Bi₂F₄HgSn₂ (space group I4/mmm, No. 139) by DFT-r2SCAN -> formation energy -1.45 eV/atom
InSiTe3 (space group R-3) by DFT-r2SCAN -> formation energy -0.31 eV/atom
CuAg4Al8 (space group I4mm) by r2SCAN+rVV10 -> formation energy -0.03 eV/atom
AuBi₂La (space group P4/nmm, No. 129) by r2SCAN+rVV10 -> formation energy -0.74 eV/atom
LiBrO₃·H₂O (space group P1, No. 1) by vdW-DF3-opt2 -> formation energy -0.83 eV/atom
F₄O₅Tc₂ (space group P1̄, No. 2) by r2SCAN+rVV10 -> formation energy -1.76 eV/atom
Rb3Sb2Cl9 (space group P-3m1) by r2SCAN+rVV10 -> formation energy -1.65 eV/atom
Cu₂GeS₃ (space group Imm2, No. 44), spin-restricted by DFT-HSE06 -> formation energy -0.43 eV/atom [measured: Cu2GeS3 (Cc): formation enthalpy -213.7 kJ/mol (298 K, EMF)]
FLuS (space group Pnma, No. 62) by DFT-r2SCAN -> formation energy -3.22 eV/atom
Cl₃PbRb (space group R3c, No. 161) by r2SCAN+rVV10 -> formation energy -1.77 eV/atom
SnOsSe (space group Pmn21) by r2SCAN+rVV10 -> formation energy -0.13 eV/atom
Ca₃Ni₂ (space group I4/mmm, No. 139) by DFT-r2SCAN -> formation energy 0.17 eV/atom
LaScZn₂ (space group P4/mmm, No. 123) by DFT-r2SCAN -> formation energy -0.34 eV/atom
KMo3O9 (space group C2/m) by r2SCAN+rVV10 -> formation energy -2.07 eV/atom
Be₁₅Hf₆Ni₈ (space group Fm3̄m, No. 225) by DFT-r2SCAN -> formation energy -0.42 eV/atom
Na2Li4Br3Cl3 (space group P1) by DFT-r2SCAN -> formation energy -1.90 eV/atom
KNbSe₂ (space group P6̄m2, No. 187) by r2SCAN+rVV10 -> formation energy -1.19 eV/atom
STeZr₂ (space group P6̄m2, No. 187) by DFT-r2SCAN -> formation energy -1.38 eV/atom
NaTl-type CdLi by DFT-r2SCAN -> formation energy -0.26 eV/atom
wurtzite SZn (space group P6₃mc, No. 186) by DFT-r2SCAN -> formation energy -0.98 eV/atom [measured: SZn (phase not stated): formation enthalpy -205.98 kJ/mol (298.15 K)]
Al₃BaCo₂Ga₆ (space group P6/mmm, No. 191) by DFT-r2SCAN -> formation energy -0.39 eV/atom
Al₉Os₃Th₂ (space group Cmcm, No. 63) by DFT-r2SCAN -> formation energy -0.62 eV/atom
Cu₄Te₄Zr (space group P4̄3m, No. 215) by r2SCAN+rVV10 -> formation energy -0.34 eV/atom
CuP₃Si₂ (space group Cmc2₁, No. 36) by r2SCAN+rVV10 -> formation energy -0.26 eV/atom